DFT results

| crystal | symmetry | system | method | remark | result |
|---|---|---|---|---|---|
| Sc-doped polar orthorhombic Hf0.5Zr0.5O2 (Pca2₁) with Sc on 12.5% of cation sites and charge-compensating vacancies on 3.12% of O sites | - | (001) film at -2% biaxial strain, one quasi-random Hf14Zr14Sc4O62 cell, single domain, axis 1 the long one and 3 along the polarization as counted from fluorite | PBEsol | not checked against measurements; the polar phase is strongly distorted | elastic stiffness constant C11 370 GPa; elastic stiffness constant C22 414 GPa; elastic stiffness constant C33 425 GPa; elastic stiffness constant C23 157 GPa; elastic stiffness constant C13 115 GPa; elastic stiffness constant C12 186 GPa |
| F_O at the 180° domain wall on (010) in polar orthorhombic Hf0.5Zr0.5O2 (space group Pca2_1) | - | with the tetragonal pattern kept and the polar layers in register, cations ordered in planes that alternate along c, charge +1, defect at (0.25, 0.75, 0.25) of the non-polar parent's cell, 3-fold O site, one defect per 53 Å² of wall | LDA on r2SCAN+rVV10 geometries | not checked against measurements; uncorrected for its images' field, which can attract the wall | binding energy of the defect to the domain wall, positive for attraction 0.007 eV; absolute value of the defect energy difference between the two domains 0.012 eV |
| gas-phase ion-pair formation e⁻ + Mg(NH2)(NEt2) → Mg(NEt2)⁺ (rearranged) + NH2⁻ + e⁻ | - | - | PBE0-D3(BJ)//ωB97X-D3(BJ) | not checked against measurements | thermochemical threshold Eth(0 K) 9.52 eV |
| substitutional ruthenium on an titanium site in a-Ti38B25N37 | - | mean over sites | r2SCAN | not checked against measurements; a learned potential made the glass | substitutional formation energy referenced to bulk Ru and bulk Ti 2.66 eV |
| α-quartz O2Si | P3221, No. 154 | oxygen vacancy defect, charge -1, spin 1/2, about C1 symmetry, nucleus: O with 2 Si at 1.60 to 1.61 Å, 3.79 Å from the atom with the most spin | PBEsol on HSE06 geometries | a lower, rearranged state exists | isotropic ¹⁷O hyperfine constant A_iso -11.1 MHz; ¹⁷O dipolar hyperfine coupling T (A∥ = a_iso + 2T) -0.66 MHz; oxygen-17 quadrupole coupling constant (QCC) -5.28 MHz; Voronoi spin population of the atom 0.022 electrons |
| m-Hf0.5Zr0.5O2 (100) slab in vacuum (P21/c, 6 cation layers) | - | Hf and Zr in alternate planes, with 1 HCl taken up on each face per 27 Å² cell | one-shot HSE06 on r2SCAN+rVV10 orbitals and geometries | not checked against measurements; sensitive to the arrangement of H; the k-mesh can miss a band edge | electron affinity (E_vac − bulk EC), higher-E_vac face 4.00 eV; χ (bulk CBM, lower-E_vac side) 3.96 eV |
| hydrogen-passivated silicon (001) 2×1 surface at +3.0% strain parallel to the surface | - | reaction C (second layer) + Si (top layer) → C (top layer) + Si (second layer) (direct exchange between the top two layers; the two bonded atoms swap places directly, with no adatom or vacancy to help), 2.51 nm² cell | rev-vdW-DF2//r2SCAN+rVV10 | not checked against measurements; a spin crossing wasn't calculated; a structure isn't fully relaxed; its electronic state is in doubt | activation energy Ea 2.61 eV; Ea,rev 3.20 eV |
| free-standing (111) slab of polar orthorhombic (Pca21) ZrO2 with 5 cation layers | - | polar axis c, 1×2 cell, with 1 × (O²⁻ added on the positive face and O²⁻ taken off on the negative face) per 92 Å² cell | PBEsol on r2SCAN+rVV10 geometries | not checked against measurements | surface energy (mean of both faces) 1.22 J/m2; relative energy with the bulk monoclinic (P21/c) phase set to zero 400.8 meV per cation; parent bulk phase energy with the monoclinic (P21/c) bulk set to zero 52.3 meV per cation; energy of the modified slab minus that of the bare slab, per pair of charges added to the faces -0.810 eV; vacuum level offset ΔE_vac (positive polar face minus negative polar face) 0.26 eV |
| bare ruthenium(0001) versus amorphous HfO2, OH coverage 6.7 nm⁻² | - | initial uptake of trichloro(cyclopentadienyl)hafnium after the inhibitor (dimethylamino)trimethylsilane (100 Pa; a full layer wherever it stays), precursor at 10 Pa | transition-state theory on r2SCAN+rVV10 (no better than guessing on published processes) | this method missed its lab check on sticking probabilities; first steps on ideal surfaces, not a film's selectivity; one patch of a glass that a learned potential made; this approach missed its lab check on selectivity; uptake on HfO2 is rough; uptake on Ru(0001) is rough | log10 of the relative uptake rate on Ru(0001) versus HfO2 at 150 °C -0.7; log10 of the relative uptake rate on Ru(0001) versus HfO2 at 250 °C -1.0 |
| TiO2:Pb,Ta (rutile, 1 Pb_Ti + 2 Ta_Ti in 8 f.u.) | - | lowest arrangement found, stress-free, space group Cm, the ideal rutile cell's axes a ≤ b | LDA | not checked against measurements; undoped rutile TiO2 comes out much too soft; includes local shifts around the defects | average polar shift of Ti in the a direction 0.115 Å; mean Ti polar displacement along the b axis 0.115 Å; mean Ti polar displacement along the c axis 0.045 Å |
| Ru monomer at a triangular-microfacet B step of Ru(0001) with every third edge atom replaced by Ge | - | - | transition-state theory on r2SCAN+rVV10 with PBEsol's prefactor | this method missed its lab check on barriers; the adatom is metastable, as it's lower once it enters or rearranges the surface; the program warned about an electronic state; functionals disagree on its spin; the slab's magnetism may be an artefact; the added element's arrangement is assumed | rate constant k(25 °C) per path for terrace hops 64 s⁻¹; rate constant k(100 °C) per path for terrace hops 9200 s⁻¹; rate constant k(250 °C) per path for terrace hops 2.7e+06 s⁻¹; rate constant k(400 °C) per path for terrace hops 6.1e+07 s⁻¹ |
| WCl6 + BH3 → WHCl5 + BH2Cl TS (ligand exchange, gas phase) | - | singlet path, step 1 of 2 | ωB97X-V | - | separation of the boron and chlorine atoms between which the reaction forms a bond 2.09 Å; Mayer bond order for the boron–chlorine bond established in the course of the reaction 0.52 |
| indium-doped zinc blende GaN, 50 at.% on the cation sublattice | - | stress-free, one quasi-random Ga24In24N48 cell | r2SCAN+rVV10 | - | effective coordination number (ECN) of Ga 4.0; average bond length lav of Ga 1.966 Å; effective coordination number (ECN) of In 4.0; average bond length lav of In 2.140 Å; effective coordination number (ECN) of N 3.8; average bond length lav of N 2.033 Å |
| gaseous AlH2(tBu)⁻ | - | doublet, anion of: (tert-butyl)dihydridoaluminium | ωB97X-D3(BJ) | - | Al–H interatomic distance (central atom to ligand) 1.642 Å; Al–C interatomic distance (central atom to ligand) 2.038 Å; angle between the Al–C and Al–H bonds 109 deg; angle H-Al-H 111 deg |
| CuAl2 | I4/mcm | O-O pair (interstitial O), θ phase structure, 96-site supercell, 2.59 Å apart, sharing 2 host neighbours, each O beside 4 Al | RPBE on rescaled r2SCAN geometries | not checked against measurements | binding energy (positive for attraction) 0.382 eV |
| ionizing collision of an electron with a free GeF2I2 molecule producing GeFI2 + F⁺ + 2e | - | - | ωB97M-V//ωB97X-D3(BJ) | not checked against measurements | thermochemical threshold Eth(0 K) 22.35 eV |